Compound; Space group; System; Theory; Largest B–ligand distance in the first coordination shell [angstrom]; ε_zz (z normal to the (001) plane) [%]
beta-MoB; Cmcm; -1.6% biaxial strain in the (001) plane; r²SCAN; 1.857; 1.175